r²SCAN run on Mg4TiPt5 [P4/mmm] finished: Js = 0.052 T, spin polarisation at the Fermi level = 12 %
r2SCAN+rVV10 run on CsKSnTeSe2 [P-1] finished: formation energy per atom = -0.99 eV/atom
r2SCAN+U run on Sc2VMoO6 [R3] finished: elastic stiffness constant C11 = 318 GPa, elastic stiffness constant C12 = 171 GPa, elastic stiffness constant C13 = 144 GPa, elastic stiffness constant C33 = 266 GPa, elastic stiffness constant C44 = 71.3 GPa, elastic stiffness constant C14 = 0.5 GPa
r²SCAN run on Ta2Ru5GaB2 [P4/mbm] finished: Vzz at the Ta nucleus = 12.6 ×10²¹ V/m², quadrupole asymmetry parameter for tantalum = 0.29, magnitude of CQ(Ta) = 966 MHz, Ta NQR frequency ν_NQR (highest line) = 205 MHz, Vzz at the Ga nucleus = 2.71 ×10²¹ V/m², quadrupole asymmetry parameter for gallium = 0.00
r²SCAN run on Pb2OsO5 [Immm], Mössbauer signal from 189Os nuclei finished: isomer shift δ at the Os site referred to the iridium-189 source = -0.42 mm/s
r²SCAN run on LiBa3PtO6 [R-3c] finished: resistivity–mean free path product along the worst axis = 96.0 ×10⁻¹⁶ Ω m², transport spin polarisation = -100 %
r2SCAN+rVV10 run on BaGa4Te7 [Pmn2_1] finished: conduction-band effective mass = 0.40 mₑ
HSE06 run on MgIrBr6 [C2/m] finished: largest sphere-integrated Ir moment magnitude = 0.59 μ_B
r²SCAN run on SrCa2BN3 [P4/mmm] finished: first-neighbor distance r(B–N) = 1.35 angstrom, first-neighbor distance r(Ca–N) = 2.27 angstrom, first-neighbor distance r(Sr–N) = 2.60 angstrom
r²SCAN run on Ca5Au6 [Immm] finished: wavelength of the reflectance dip = 510 nm, reflectivity at the bottom of the spectral dip = 35 %
r²SCAN run on HfZn [Cmcm] finished: 5d-projected electron count per Hf site in the occupied bands = 3.4, occupied Hf 5d band center relative to the Fermi level = -1.64 eV, 3d-projected electron count per Zn site in the occupied bands = 9.9, occupied Zn 3d band center relative to the Fermi level = -7.28 eV
r²SCAN run on CaLaCu2 [Amm2] finished: ε′(633 nm) = -6.0, imaginary part of the relative permittivity at 633 nm = 9.1
r²SCAN run on CdNpVO6 [C2/c] finished: calculated bandgap = 1.16 eV
HSE06 run on Pu2Cl8F [P-1] finished: calculated bandgap = 1.89 eV
r²SCAN run on YIrCuSi2 [I-4m2] finished: calculated E_gap with SO coupling = 0.00 eV
r²SCAN run on ScZrRuAl [P4mm] finished: first-neighbor distance r(Sc–Ru) = 2.78 angstrom, first-neighbor distance r(Zr–Ru) = 2.81 angstrom, first-neighbor distance r(Sc–Al) = 2.93 angstrom
r2SCAN+U run on huntite-type CeFe3(BO3)4 finished: calculated bandgap = 0.79 eV
r²SCAN run on Na3Mn3CrS8 [R-3m] finished: 3d-projected electron count per Mn site in the occupied bands = 5.2, occupied Mn 3d band center relative to the Fermi level = -3.76 eV, 3d-projected electron count per Cr site in the occupied bands = 4.7, occupied Cr 3d band center relative to the Fermi level = -2.51 eV, 3p-projected electron count per S site in the occupied bands = 4.9, occupied S 3p band center relative to the Fermi level = -3.31 eV
r2SCAN+U run on A-site-ordered perovskite YCu3Mn4O12 [Im-3] finished: unscreened plasma energy of the conduction electrons = 2.04 eV, total solar absorptance of an opaque surface = 74 %, visible light transmission (VLT) through a 10 nm film = 59 %, mean imaginary part of the interband dielectric function from 800 to 2500 nm = 2.6
HSE06 run on Ca2C [P4/mmm] finished: calculated bandgap = 0.00 eV
r2SCAN shifted to the HSE06 gap run on RbNi(CN)2Br [I4/mmm] finished: index of refraction at 589 nm for light polarized perpendicular to the c-axis = 1.79, refractive index nc at 589 nm = 1.89
r²SCAN run on AgSnF6 [P-1] finished: conduction-band effective mass = 20.00 mₑ
r2SCAN+rVV10 run on Pd3Te4 [R-3m] finished: cell volume per atom = 23.3 Å3/atom
r2SCAN+rVV10 run on NH4NaSO4·2H2O [P2_12_12_1] finished: conduction-band effective mass = 0.55 mₑ